Simulation summary

With DFT (r2SCAN), we obtain for the (110) facet of CoNi5 [P4/mmm] (film 5.2 angstroms in thickness) a total magnetic moment per atom of 0.97 μB per atom. Calculations on the (11-20) facet of Cs2Rb2HgBi2 [R-3m] (film 12.7 angstroms in thickness) with hybrid DFT (HSE06) yield a calculated energy gap of 0.78 eV. With MS-PBEl, we obtain for Cl substituting for Te (site 2 of 2) in Ta2MoSe4Te2 [P3m1] (1 in 8) (remark: doubtful: it includes the strain energy of another functional's geometry) a substitution energy of 0.13 eV. With TASK, we obtain for the (10-11) facet of MgGeO3 ilmenite (film 12.3 angstroms in thickness) a conduction band minimum below the vacuum level of 1.60 eV. With EAM (force field), we obtain for the (001) facet of MoPt2 [Immm] (film 4.1 angstroms in thickness) a surface energy γ of 2.44 J m⁻². Calculations on a slab cut parallel to the (101) plane of CaCu4Zn4 (about 11 Å thick, orientation given in the ordered crystal's axes, with lithium in place of the outermost copper) with hybrid DFT (HSE06) yield a work function φ of 3.28 eV. With DFT (PBEsol), we obtain for a neutral hafnium self-interstitial (Hf_{i}) in MnHfF6 [Fm-3m] (32 atoms per supercell, pure elements as reference) a defect formation enthalpy ΔH_f of 7.73 eV. With DFT (PBEsol), we obtain for the (100) surface of matlockite-type BaFI [P4/nmm] (4.6 Å film) a conduction band minimum below the vacuum level of 2.27 eV. Calculations on BaZn2 [Imma] with HISS yield a calculated energy gap of 0.00 eV. Calculations on a cadmium dopant on an indium site (Cd_{In}) (site 3 of 3) in Ca2In8Ga [Cmmm] (1 in every 24 substituted) with r²SCAN+D3(BJ)-ATM yield a N(E) within ~0.4 eV of E_F of 0.426 states/eV per atom. With rev-vdW-DF2, we obtain for a sheet of Bi2Sb2STe5 [Cm] (1 layer) an effective mass of electrons of 0.10 m0. With r²SCAN+D3(BJ), we obtain for a sheet of W4MoS6Te4 [Cm] (2 layers) a cleaving energy of 0.46 J m⁻². With DFT (PBEsol), we obtain for a neutral Zn interstitial in MgHgZnS3 [P3m1] (48-atom cell, from the pure elements) a defect formation enthalpy ΔH_f of 1.21 eV. With hybrid DFT (HSE06), we obtain for a zirconium dopant on a bismuth site (Zr_{Bi}) (site 2 of 3) in Bi3SbTe6 [P21/m] (1 in every 12 substituted) (remark: doubtful: it includes the strain energy of another functional's geometry) a substitution energy of -1.66 eV. Calculations on a (11-20) film of PbTe (about 11 Å thick, with Hg for the outermost Pb) with HISS yield an E_vac − E_VBM of 5.28 eV. Calculations on the (110) facet of Co2ZnSi [P4/mmm] (film 7.6 angstroms in thickness) with r²SCAN+rVV10 yield a surface energy γ of 2.37 J m⁻². Calculations on a cobalt dopant on a silicon site (Co_{Si}) in K2NiF4-type Ca2SiO4 (1 in every 5 substituted) with DFT (PBEsol) yield a calculated widest band gap in the vicinity of the Fermi level of 2.112 eV and a calculated gap between the highest occupied and lowest unoccupied levels of 0.000 eV. With r²SCAN+rVV10, we obtain for the (001) facet of LaCo4B4 [P42/n] (film 3.8 angstroms in thickness) a surface energy γ of 2.88 J m⁻². Calculations on a neutral tantalum-on-niobium antisite defect (Ta_{Nb}) (site 3 of 3) in Hf4TaNb3N8 [Pm] (supercell of 32 atoms) with DFT (r2SCAN) yield a N(E) within ~0.4 eV of E_F of 0.250 states/eV per atom. Calculations on P substituting for Se in HfSe [I41md] (1 in 18) with r²SCAN+SOC (remark: doubtful: it includes the strain energy of another functional's geometry) yield a substitution energy of -0.26 eV. With HISS, we obtain for a sheet of Ta2W2O11 [R-3m] (2 layers) a conduction band minimum below the vacuum level of 5.66 eV. With DFT (r2SCAN), we obtain for Ti2CuH2 [I4/mmm] a N(E) within ~0.2 eV of E_F of 0.605 states/eV per atom. With r²SCAN+D3(BJ)-ATM, we obtain for the (010) surface of Mo2C [Pnnm] (10.4 Å film) a work function φ of 3.74 eV. In the lab, Mo2C (phase not stated) shows a work function of 4.74 eV. Calculations on a molybdenum dopant on a niobium site (Mo_{Nb}) (site 2 of 2) in NbIr [Pmma] (1 in every 12 substituted) with hybrid DFT (HSE06) (remark: doubtful: the cell isn't fully relaxed) yield a N(E) within ~0.4 eV of E_F of 0.368 states/eV per atom. With hybrid DFT (HSE06), we obtain for La8P4SeS2 [C2/m] a calculated energy gap of 0.00 eV. Calculations on CaAsP [Pm] with DFT (r2SCAN) (remark: doubtful: the cells may differ in a second way, such as a distortion that only some of them made, so their differences needn't come from the stated change) yield a bulk modulus B of 54 GPa. With hybrid DFT (HSE06), we obtain for the (10-10) facet of CaLa2Ag6 [P6/mmm] (film 7.1 angstroms in thickness) (remark: doubtful: it includes the strain energy of another functional's geometry) a surface energy γ of 0.91 J m⁻². With TM, we obtain for Zr6CuAs2 [P-62m] (remark: doubtful: it includes the strain energy of another functional's geometry) a formation energy from the elements of -0.74 eV per atom. With HSE06+D3, we obtain for Be3Se2S [C2/m] a Voigt–Reuss–Hill shear modulus of 18.99 GPa, a Young's modulus E in the Hill approximation of 47.90 GPa, a mixing energy relative to BeSe and BeS in the P-3m1 structure of 2.376 meV per atom and a polycrystalline Poisson's ratio ν (Hill average) of 0.261. Calculations on L12 NbRu3 with DFT (r2SCAN) yield a formation energy from the elements of -0.15 eV per atom. Calculations on a neutral titanium-site vacancy (V_{Ti}) in TiRuO3 [R-3] (40 atoms per supercell, pure elements as reference) with PET-OMat-S (machine-learned potential) yield a defect formation enthalpy ΔH_f of 4.48 eV. Calculations on Y3AsP2O12 [C222] with DFT (PBEsol) yield a formation energy from the elements of -2.64 eV per atom.